DFT results

We ran HSE06 hybrid DFT on BaSr3Zr4O12 (P-42m) (+0.5% biaxial strain in the (001) plane) and found that its calculated smallest direct gap is 5.124 eV.
We ran HSE06 hybrid DFT on CaAl2As2 (R-3m) (sheared by +1.8% between the [1-100] and [11-20] axes) and found that its calculated smallest direct gap is 1.607 eV, its energy relative to the unstrained cell is 1.193 meV/atom and its shear stress is 0.916 GPa.